Calculated properties

Task: estimate the DFT-r2SCAN result for the InRhSb (111) surface (Cmce, #64) (remark: on (111), O next to In and Rh, H to Rh).
Answer: r²SCAN co-adsorption energy of adjacent H2O fragments -0.48 eV

Q: What does DFT-r2SCAN give for the (131) surface of Sc3Bi2Te (C2/m) (remark: on (131), next to Sc)?
A: The r²SCAN co-adsorption energy of adjacent H2O fragments is -0.98 eV.

Task: estimate the DFT-r2SCAN result for the BaCdSn3 (100) surface (I4mm, #107) (remark: on (100), O next to Ba and Cd, H to Sn).
Answer: r²SCAN co-adsorption energy of adjacent H2O fragments -0.15 eV

Task: estimate the DFT-r2SCAN result for the (114) surface of Fe3Ni12Ge (P4/mmm) (remark: on (114), next to Fe and Ni).
Answer: r²SCAN co-adsorption energy of adjacent H2O fragments -1.06 eV